Simulation summary

With DFT-LDA, we obtain for BaAu2Ga2 in I4/mmm a DOS within ~0.4 eV of EF of 0.523 states/eV per atom. Calculations on MgIrGe (100) in P4/nmm, tetragonal (10.2 Å thick film) with DFT (PBEsol) yield a surface energy per unit area of 1.42 J/m^2. Calculations on ScAgF4 (110) in P21/c, monoclinic (9.7 Å thick film) with r2SCAN+D3(BJ) yield an ionization energy of 6.83 eV. Calculations on an Au_Ag center in AgIn in P6/mmm, hexagonal (1 of 18 replaced) with HSE06 hybrid DFT yield a ΔE_sub of -0.37 eV. With r2SCAN meta-GGA, we obtain for a neutral V_Pt center (4-fold site) in Ca2Pt3NiSi4 in P-4m2, tetragonal (30-atom host supercell) a DOS within ~0.4 eV of EF of 0.439 states/eV per atom. With DFT-LDA, we obtain for a neutral v_V center (8-fold site) in V5P3 in P63/mcm, hexagonal (32-atom host supercell) a DOS within ~0.4 eV of EF of 0.946 states/eV per atom. Calculations on CsRbAu2S4 in P4/m, tetragonal with PET-MAD-S 1.6 (machine-learned potential) yield a polycrystalline shear wave velocity of 1.627 km s⁻¹ and an elastic Debye temperature θD of 177.5 K. Calculations on MoPd2 in R-3m, rhombohedral with BLYP yield an atomic volume of 16.2 Å³ per atom. Calculations on Cs2TcBr4I2 (101) in I4/mmm, tetragonal (12.4 Å thick film) with HSE06 hybrid DFT yield a DOS within ~0.2 eV of EF of 0.541 states/eV per atom. Calculations on a neutral Sr_Pb center in SrPb2Te3 in P-3m1, trigonal (24-atom host supercell) with r2SCAN meta-GGA yield a calculated widest band gap in the vicinity of the Fermi level of 1.788 eV and a calculated HOMO-LUMO energy gap ΔEHL of 1.788 eV. With HSE06 hybrid DFT, we obtain for SrIn2Bi (100) in Pmmn, orthorhombic (7.3 Å thick film) a calculated energy gap of 0.00 eV. Calculations on BaLa2Pt in R-3m with DFT (PBEsol) yield a K0 of 20 GPa. In experiments on Mg2GeO4 (spinel, Fd-3m), the optical gap is 5.1 eV (film, spectroscopic ellipsometry). With HSE06 hybrid DFT, we obtain for a Br_O center in spinel magnesium orthogermanate (1 of 32 replaced) a calculated widest band gap in the vicinity of the Fermi level of 2.661 eV, a calculated HOMO-LUMO energy gap ΔEHL of 1.353 eV, a total spin magnetic moment of the cell of 1 μ_B and a highest spin magnetic moment among all atomic sites of 0.144 μ_B. With HISS, we obtain for TaRh2 (001) in Cmcm, orthorhombic (9.7 Å thick film) (remark: doubtful: it includes the strain energy of another functional's geometry) a surface energy per unit area of 2.78 J/m^2. With r2SCAN+SOC, we obtain for RuRhFe2P4 in Pm, monoclinic a DOS within ~0.4 eV of EF of 0.385 states/eV per atom, a highest spin magnetic moment among all atomic sites of 0.294 μ_B and a maximum on-site orbital magnetic moment (absolute value) of 0.002 μ_B. Calculations on the (0001) surface of SiGe in P-6m2 (12.9 Å film, hydrogen-capped) with r2SCAN meta-GGA yield an EA of 3.56 eV.